Simulation summary

formula  method  remark  result
ThP(100)/GaSb(100) interface, lattice match 2  r²SCAN+rVV10 with HSE06 band edges  this method failed a lab check: a barrier's change between two metals on one substrate  n-type Schottky barrier height 0.399 eV; p-type Schottky barrier height 0.215 eV
Cr3C2(001)/CaTe(100) interface  r²SCAN+rVV10 with HSE06 band edges  this method failed a lab check: a barrier's change between two metals on one substrate  n-type Schottky barrier height 0.431 eV; p-type Schottky barrier height 1.59 eV
Bi4Se3(0001)/MoO3(100) interface  r²SCAN+rVV10 with HSE06 band edges  this method failed a lab check: a barrier's change between two metals on one substrate  n-type Schottky barrier height 0.279 eV; p-type Schottky barrier height 2.92 eV
Mo2N(001)/monoclinic Ga2O3(100) interface  r²SCAN+rVV10 with HSE06 band edges  this method failed a lab check: a barrier's change between two metals on one substrate  n-type Schottky barrier height -0.0497 eV; p-type Schottky barrier height 4.22 eV
WC(10-10)/Ge(111) interface, lattice match 2  r²SCAN+rVV10 with HSE06 band edges  this method failed a lab check: a barrier's change between two metals on one substrate  n-type Schottky barrier height 0.811 eV; p-type Schottky barrier height -0.140 eV
TiB2(0001)/hexagonal GaN(10-10) interface  r²SCAN+rVV10 with HSE06 band edges  this method failed a lab check: a barrier's change between two metals on one substrate  n-type Schottky barrier height 0.769 eV; p-type Schottky barrier height 2.43 eV
ZrTe2(0001)/ZnSb2O6(100) interface  r²SCAN+rVV10 with HSE06 band edges  this method failed a lab check: a barrier's change between two metals on one substrate  n-type Schottky barrier height -0.279 eV; p-type Schottky barrier height 3.09 eV
P4/mmm Ba2Nb5O9(001) on Fd-3m C(110), fit 3  r²SCAN+rVV10 with HSE06 band edges  this method failed a lab check: a barrier's change between two metals on one substrate  n-type Schottky barrier height 3.93 eV; p-type Schottky barrier height 1.37 eV
MnAl(001)/CaS(100) interface  r²SCAN+rVV10 with HSE06 band edges  this method failed a lab check: a barrier's change between two metals on one substrate  n-type Schottky barrier height 0.245 eV; p-type Schottky barrier height 3.15 eV
TiH2(101)/BeS(110) interface  r²SCAN+rVV10 with HSE06 band edges  this method failed a lab check: a barrier's change between two metals on one substrate  n-type Schottky barrier height 1.27 eV; p-type Schottky barrier height 2.80 eV
Pt on InGaP2(001)  r²SCAN with HSE06 band edges  this method failed a lab check: a barrier's change between two contacts on one III–V crystal; this method failed a lab check: a barrier's change between two nitrides or other such compounds on Si or Ge  n-type Schottky barrier height 0.964 eV; p-type Schottky barrier height 0.769 eV
LiPb(11-20)/NaF(100) interface, lattice match 2  r²SCAN+rVV10 with HSE06 band edges  this method failed a lab check: a barrier's change between two metals on one substrate  n-type Schottky barrier height 2.04 eV; p-type Schottky barrier height 6.80 eV
Al(110)/BaGeF6(11-20) interface, lattice match 3  r²SCAN+rVV10 with HSE06 band edges  this method failed a lab check: a barrier's change between two metals on one substrate  n-type Schottky barrier height 1.18 eV; p-type Schottky barrier height 7.38 eV
Ti8C5(0001)/Li2S(111) interface  r²SCAN+rVV10 with HSE06 band edges  this method failed a lab check: a barrier's change between two metals on one substrate  n-type Schottky barrier height 0.364 eV; p-type Schottky barrier height 3.96 eV
Im-3m W(110) on P42/nmc ZrO2(100)  r²SCAN+rVV10 with HSE06 band edges  this method failed a lab check: a barrier's change between two metals on one substrate  n-type Schottky barrier height 1.31 eV; p-type Schottky barrier height 4.38 eV
W(110)/AlF3(11−20) interface  r²SCAN+rVV10 with HSE06 band edges  -  n-type Schottky barrier height 3.05 eV